Simulation summary

| compound | space group | case | theory | remark | calculated bandgap [eV] | measured |
|---|---|---|---|---|---|---|
| (101)-oriented tetragonal Fe5 Ga1 Ti4 surface | P4/mmm, tetragonal | 11.4 Å thick layer | r2SCAN+rVV10 | doubtful | 0.0 | - |
| PdPt3Ge2 | Pmc21 | (010) surface, 15.2 Å film | r2SCAN+SOC | - | 0.0 | - |
| tetragonal As1 F5 O1 Rb2 | I4mm, tetragonal | - | DFT-HSE06 | - | 5.5 | - |
| (100)-oriented tetragonal trinickel silicide surface | I4/mmm, tetragonal | 8.7 Å thick layer | HSE03 | - | 0.0 | bulk Ni3Si (Pm-3m): band gap = 0 eV (metallic, no gap) |